First-principles data

| Formula | Space group | Case | Method | Remark | Result |
|---|---|---|---|---|---|
| La2O3 | P-3m1 | A-type structure, in tension along [0001], other stresses relaxed | HSE06 on r2SCAN geometries | on a coarse k-mesh that may miss the band edges | Eg at σ_max(r2SCAN) 5.52 eV |
| GaAs | F-43m | in compression along [111], other stresses relaxed | HSE06 on r2SCAN geometries | past the first instability in r2SCAN; on a coarse k-mesh that may miss the band edges | Eg at σ_max(r2SCAN) 0.00 eV |
| Si | Fd-3m | cleavage fracture on a (111) plane decorated with Sn_Si substitutional defects, 1.95 Sn per nm² or 1 per 4 primitive cells of the plane, neutral cell, cut between atomic planes 2.36 Å apart | r2SCAN meta-GGA | on a k-mesh that may miss the band edges | theoretical Eg with the two halves rigidly pulled apart by 0.25 Å 0.68 eV; theoretical Eg with the two halves rigidly pulled apart by 0.45 Å 0.66 eV; theoretical Eg with the two halves rigidly pulled apart by 0.61 Å 0.61 eV; theoretical Eg with the two halves rigidly pulled apart by 0.65 Å 0.59 eV; theoretical Eg with the two halves rigidly pulled apart by 0.9 Å 0.42 eV; theoretical Eg with the two halves rigidly pulled apart by 1.4 Å 0.12 eV |
| ZnO | P6_3mc | wurtzite structure, in shear on (11-20) along [0001], other stresses relaxed | r2SCAN meta-GGA | on a k-mesh that may miss the band edges | theoretical bandgap under a shear strain of 0% 1.23 eV; theoretical bandgap under a shear strain of 1.4% 1.23 eV; theoretical bandgap under a shear strain of 3.5% 1.22 eV; theoretical bandgap under a shear strain of 7% 1.18 eV; theoretical bandgap under a shear strain of 10.5% 1.15 eV; theoretical bandgap under a shear strain of 14% 1.11 eV |